Computed values

A freestanding [2-1-10]-oriented nanowire, 0.43 nm in diameter, of hexagonal NTa (No. 187) (4 atoms per unit cell, composition Ta2N2) was studied in RPBE on rescaled r2SCAN geometries (remark: not checked against measurements), where its excess energy with respect to bulk at 0 K equals 1.775 eV per atom and its excess energy per unit nominal surface area at 0 K equals 2.80 J/m².
Within PBEsol ΔSCF on r2SCAN+rVV10 geometries, a surface Zn atom (bonded to 4 O; 1.4 Å below the surface's top heavy atom; one of 6 alike) of hydroxylated wurtzite ZnO(0001), with 5.6 bridging OH per nm² (remark: the slab has an unscreened polarization field; its calibration, in a metal, may not carry over) is found to have a Zn 2p3/2 BE (vs. E_vac, one-point calibration to experiment) of 1024.34 eV.
the conversion of [Si(OH)4] to [Si(C6H5O3)(OH)3] in water with uptake of C6H6O3 and release of H2O (ligand, in any protonation state: maltolate) was studied in ωB97M-V/SMD//B3LYP-D4 with no outer waters (remark: not checked against measurements, and ωB97M-V/SMD's mean absolute error on binding constants is 8.1 log units), where its log K at 25 °C equals -1.8 and its ΔG°_rxn(25 °C) equals 10.2 kJ mol⁻¹.
Within HISS + one-dimensional multiphonon theory with HSE06 coupling, a hafnium monovacancy in o-HfO2 (No. 29) (total spin moment of 1 μB in the -1 charge state and 0 μB in the -2 charge state) (remark: from an extrapolated curve; near or past the s-wave limit, so it only shows fast capture; such values missed their lab check badly, and real capture can be far faster) is found to have a direct multiphonon hole capture cross-section at room temperature, charge state -2 of 3.1e-14 cm².
Within r2SCAN + T-matrix and Boltzmann transport, a substitutional gold dopant in Si (defects of charge -1, ignoring scattering from mobile carriers) (remark: this method missed its lab check on dopants that give free carriers; rough, as its electronic state depends on the k-points; sensitive to a small gap between the defect's levels) is found to have a defect concentration for a 10% reduction in lattice thermal conductivity at room temperature of 8.2e+17 per cm³ and a defect concentration for a 50% reduction in lattice thermal conductivity at room temperature of 2.3e+19 per cm³.
Within HSE06 ΔSCF on r2SCAN geometries, vanadium (V, which isn't a vacancy) on Zr's site in monoclinic ZrO2 (P21/c) (charge +1, atom: O with 3 Zr at 2.06 to 2.14 Å, 2.8 Å from the defect) (remark: such values missed their lab check) is found to have an O 1s core-level shift relative to the same site in the perfect crystal of -0.43 eV and an O 1s core-level shift with respect to the site-averaged pristine bulk value of -0.18 eV.
the gas-phase dissociation AsF3⁻ → AsF2 + F⁻ was studied in ωB97M-V//ωB97X-D3(BJ) (remark: not checked against measurements), where its D(0 K) equals 2.27 eV.
The reaction [C5H7O2]* + Mo(PhEt)2 → [C5H7O2]Mo(PhEt)* + PhEt (Mo(PhEt)2 = bis(ethylbenzene)molybdenum) at a full inhibitor layer of acetylacetone (enol) (bound by Hacac → C5H7O2* + ½ H2; 3.3 per nm²), less one molecule per cell, on Mo(110) (clean surface) (1.54 nm² supercell, gas pressure 10 Pa) was studied in transition-state theory on r2SCAN+rVV10 (remark: not checked against measurements; an upper limit; from a constrained structure, not a true saddle; with estimated vibrations), where its log10 of the attempt frequency for reaction from the adsorbed state in s⁻¹ at 250 °C equals 12.5 and its log10 of the surface reaction rate constant relative to the adsorbed state, k in s⁻¹, T = 250 °C equals -5.0.
An O atom (bonded to 3 In and 1 Zn at 2.00 to 2.19 Å) in In-Ga-Zn oxide (amorphous, 5:1:3 metal atomic ratio) (undefected host, quenched structure no. 1) was studied in r²SCAN (remark: such values missed their lab check; a learned potential made the glass), where its nuclear quadrupole coupling constant C_Q of ¹⁷O equals -0.90 MHz and its EFG asymmetry parameter η equals 0.29.
Within LAK on r2SCAN geometries, an O atom (bonded to 1 In and 2 Ga; 3.77 Å from the defect) at an O vacancy (charge +2; the missing O was bonded to 2 In and 2 Ga; nearest metals Ga at 2.0 Å, In at 2.4 Å, In at 3.0 Å, Ga at 3.1 Å and In at 3.3 Å) in a-InGaO (In:Ga = 1:5) (remark: such values missed their lab check; a learned potential made the glass; includes a lasting rearrangement of the glass) is found to have a nuclear quadrupole coupling constant C_Q of ¹⁷O of 5.04 MHz.
Within PBE0-D3(BJ)/SMD//B3LYP-D4, the aqueous cleavage of the Si-N bond of Si(OH)2-NH in the ring Si(OH)2NH(SiH2NH) (a cluster model of silicon nitride) by acid hydrolysis with H3O⁺ (3 further explicit waters, etchant at 1 mol/L, associative path) (remark: this method missed its lab check; ωB97M-V's Si-N barriers are far below those from measured etch rates) is found to have a ΔG‡ at 25 °C (maximum rise in G from the reactants or any prior minimum) of 13.7 kJ mol⁻¹ and a log10 of the reaction rate per bond in 1/s from the Eyring equation at 25 °C with 1 M etchant of 10.4.
Within transition-state theory on r2SCAN+rVV10, the reaction O-H* + Hf(MeCp)2Me2 → O-Hf(MeCp)2Me* + CH4 (Hf(MeCp)2Me2 = dimethylbis(methylcyclopentadienyl)hafnium) on amorphous SiO2 with 4.1 OH per nm² (1.45 nm² cell, gas at 10 Pa) (remark: not checked against measurements; one patch of a glass that a learned potential made; the slab has a lower form) is found to have an Arrhenius activation energy for desorption of the gaseous product at 250 °C of 0.06 eV, a log10 of the frequency factor for desorption of the gaseous product in s⁻¹ at 250 °C of 13.0 and a log10(k_des/s⁻¹) of the gaseous product at 250 °C of 12.4.
Within r²SCAN, P substituting for Cu at the coincidence interface of Al-terminated θ-CuAl2(001) with TiN(001) (one solute atom per 0.72 nm², matched at 1:4 surface cells, rotated by 0°, TiN strained by 0.3% and 0.3%) (remark: this method missed its lab check; an idealized interface, with no sites tried inside the TiN) is found to have a change in ideal work of separation per segregant atom, Rice-Wang thermodynamic model, segregant on the CuAl2 fracture surface (negative if embrittling) of -1.04 eV and a ΔW_sep/A, solute on the CuAl2 fracture surface of -0.23 J/m².
decomposition of surface-bound Cu(CF3C(O)CC(CF3)O) to adsorbed Cu and adsorbed CF3C(O)CC(CF3)O on copper (111) was studied in RPBE//rev-vdW-DF2 (remark: this method puts whole depositions too far uphill), where its reaction energy relative to isolated adsorbed species, without coadsorbate interactions equals 0.09 eV.
Within transition-state theory on ωB97M-V//r2SCAN+rVV10, PH3 adsorbed on amorphous Al2O3 with 7.2 OH per nm² (1.11 nm² cell, gas at 10 Pa) (remark: not checked against measurements; includes a surface proton's move; one patch of a glass that a learned potential made; the slab has a lower form) is found to have a base-10 logarithm of the equilibrium fractional coverage of the intact adsorbate at 250 °C, without reactions of -6.7.
Within r2SCAN+rVV10, the reaction aniline → NHPh* + H* (by N-H scission, opening one of the surface's Si-N bonds) on β-Si3N4(0001) with 6.0 Si-H and 6.0 NH per nm² (1.50 nm² cell) (remark: not checked against measurements) is found to have a ΔE, separated reactants → adsorbed products of 1.08 eV.
the aqueous cleavage of the Si-Si bond of Si(SiH3)F2-SiH3 (a cluster model of silicon) by HF with H3O⁺ (3 further explicit waters, etchant at 1 mol/L, its parts already together, associative path) was studied in LC-ωPBE-D3(BJ)/SMD//B3LYP-D4 (remark: this method missed its lab check), where its ΔG‡ at 25 °C (maximum rise in G from the reactants or any prior minimum) equals 125.5 kJ mol⁻¹ and its log10 of the Eyring rate constant per bond (s⁻¹) at 25 °C and 1 M preassociated etchant equals -9.2.
a single Cu adatom on a coherently strained Pt bilayer on a substrate of Ir(111) was studied in transition-state theory on r2SCAN+rVV10 (remark: not checked against measurements; the added element's arrangement is assumed; only a scale, as the barrier is under 3 kT), where its single-path hopping rate in the most favorable direction at 400 °C equals 1.4e+11 s⁻¹.
an adatom of O on free-standing monolayer TiS3 was studied in rev-vdW-DF2 (remark: the same atoms are lower as another defect; not checked against measurements), where its binding energy of the free neutral atom to the sheet (positive if bound) equals 3.53 eV.
the first transition state in the aqueous cleavage of the Si-N bond of Si(NHSiH3)(NH2)2-NH2 (a cluster model of silicon nitride) by water (3 further explicit waters, in pure water, associative path; at this point: Si-O forms) was studied in B3LYP-D4/C-PCM, where its internuclear distance of the scissile Si–N bond to the leaving group equals 1.700 Å, its imag. freq. (abs. value) equals 122 1/cm, its Si···O distance for the bond being formed equals 2.561 Å and its angle θ between the incipient bond and the bond to the leaving group (LG) equals 79 deg.
Within r2SCAN+rVV10, TiCl4 on hydroxylated hexagonal La2O3(0001) at 10.0 OH nm⁻² (coverage 0.83 × 10¹⁴ cm⁻², molecular state) (remark: one of several forms of this termination; the surface is metastable, as it has a lower form; a bond of the surface opens) is found to have a d_min(Cl_ads-La_surf) of 3.25 Å, a d_min(Ti_ads-O_surf) of 1.69 Å, a d_min(H···Cl) for O-H···Cl hydrogen bonds donated by the surface of 2.20 Å and a largest Δd(Ti-Cl) on adsorption of 0.282 Å.
Within ωB97X-D3(BJ), the pre-reactive complex for gas-phase ligand exchange between RhCl(PF3)2 and Al(CH3)3 to form Rh(CH3)(PF3)2 and Al(CH3)2Cl (total electron spin 0) is found to have a Rh–Cl separation for the bond that undergoes scission in the reaction of 2.32 Å, a MBO of the Rh–Cl bond that breaks in the reaction of 0.85, an Al–C separation for the bond that undergoes scission in the reaction of 2.17 Å, a MBO of the Al–C bond that breaks in the reaction of 0.48, a distance between the Rh and C atoms that become bonded in the reaction of 2.18 Å and a Mayer bond order (MBO) of the Rh–C bond created during the reaction of 0.68.
monoclinic ZrO2, space group P21/c, doped with calcium (3.12% of cation sites) and containing 1.56% compensating oxygen vacancies (+1% biaxial strain relative to the polar phase's (111) plane, lowest-energy orientation for this phase, one Zr31CaO63 SQS cell) was studied in r²SCAN (remark: not checked against measurements), where its energy above the polar Pca2_1 film equals 23.4 meV per formula unit.
Within r2SCAN+rVV10, the band of the bend of GeH bonded to Ge and two Si (mixed with the bend of GeH bonded to two Ge and Si; 4 modes per cell) on H/Si0.5Ge0.5(100)-(2×1) with two H per dimer (one on each atom) (in-plane cell area of 1.2 nm²) (remark: one random arrangement of the alloy) is found to have a harmonic wavenumber of the lowest mode in the band of 552 1/cm and a harmonic wavenumber of the highest mode in the band of 566 1/cm.
The reaction Zn(CH3)2(g) + H* → ZnCH3* + CH4(g) (exchange with a surface group; the molecule's C atom bonds to the surface group's H atom, and the rest of the molecule stays on the surface) at a surface P atom on H:In0.5Ga0.5P(001)-2×2 (1.28 nm² periodic cell with one H atom on every dimer) was studied in r2SCAN+rVV10 (remark: not checked against measurements; one random arrangement of the alloy), where its barrier height referenced to the adsorbed state equals 0.91 eV, its E_TS relative to separated reactants equals 0.29 eV, its ΔE‡_rev (adsorbed products) equals 1.62 eV and its overall activation energy, largest rise from any state to a later one, with desorption included equals 0.91 eV.
CHCHC* dissociation to CHC* + CH* on Si-terminated WSi2(112) (tetragonal phase) was studied in harmonic transition-state theory on rev-vdW-DF2 (remark: this method missed its lab check on barriers; the surface itself rearranges; a much lower path may exist), where its log10 of the site-normalized backward rate constant in s⁻¹ at unit coverages, 300 °C equals -5.6.
Within harmonic transition-state theory on rev-vdW-DF2, the formation of MoNF4* and H* from Mo(NH)F4* on the Mo/N-terminated β-Mo2N(001) slab (remark: this method missed its lab check on barriers) is found to have a log10 of the forward rate coefficient in s⁻¹ at 200 °C of 0.7, a log10 of the forward rate coefficient in s⁻¹ at 300 °C of 3.0, a log10 of the forward rate coefficient in s⁻¹ at 400 °C of 4.6 and a log10 of the site-normalized backward rate constant in s⁻¹ at unit coverages, 300 °C of 2.8.
Within HSE06 on r2SCAN geometries, an O atom (neighbours Ga at 1.86 Å (which has 4 O), Zn at 2.03 Å (4 O), In at 2.14 Å (5 O), In at 2.38 Å (5 O); 2.5 Å from the defect) at interstitial H (charge -1; as H on metal; nearest metals In at 1.8 Å, In at 2.0 Å, In at 3.3 Å, Zn at 3.4 Å and Ga at 3.4 Å) in InGaZnO4 in a low-density amorphous state at 5.53 g/cm³ (remark: such values missed their lab check; a learned potential made the glass; usually not the lowest form at this charge) is found to have a nuclear quadrupole coupling constant C_Q of ¹⁷O of 4.02 MHz and an EFG asymmetry parameter η of 0.24.
Within HSE06 on r2SCAN geometries, a Ga atom (bonded to 4 O; 2.73 Å from the defect) at interstitial H (charge +1; as a hydroxyl; nearest metals Ga at 2.3 Å, Zn at 2.6 Å, Ga at 2.7 Å, Zn at 2.9 Å and Zn at 3.1 Å) in a-GaZnO (Ga:Zn = 1:5) (remark: such values missed their lab check; a learned potential made the glass) is found to have a C_Q(⁷¹Ga) of 13.5 MHz.
Within LDA, perovskite-phase SrTiO3 with Hf occupying 1 of the Ti sites in 4 formula units (P1 film in (110) orientation, epitaxial strain η = +2%, pseudocubic axes chosen so that a ≤ b, one domain, lattice vectors held fixed, T = 0 K) (remark: the same calculation in r2SCAN+rVV10 missed its lab check; for one orientation of the dopants; the cell is polar, so this may be a frozen ferroelectric's response; omits the quantum motion that keeps real SrTiO3 non-polar) is found to have an average static dielectric constant of 95.8, a static dielectric constant perpendicular to the film of 116, a static k-value in the a direction of 142, a static dielectric constant along b of 94.0 and a static ε_r along c of 51.2.
perovskite SrTiO3 with 1 Hf for Ti in 4 formula units ((001) film clamped to the lattice of LaNiO3, space group P4) was studied in r2SCAN+rVV10 (remark: not checked against measurements; for one orientation of the dopants), where its ΔE_strain relative to the unstrained structure equals 116.8 meV per formula unit, its mean in-plane stress σ_∥ (tension positive) equals -10.5 GPa and its in-plane biaxial strain (tensile positive) equals -3.55 %.
HfO2:Gd (Pca2₁, 6.25% cation-site substitution, 1.56% of O sites vacant for charge balance) (biaxially strained (+3%) (001) film, one Hf30Gd2O63 special quasi-random supercell, monodomain state, direction 1 the long axis and direction 3 the polar axis, with P measured from fluorite) was studied in GGA-PBEsol (remark: not checked against measurements), where its clamped-film piezoelectric coefficient d33,f along the film normal equals -9.86 pm/V.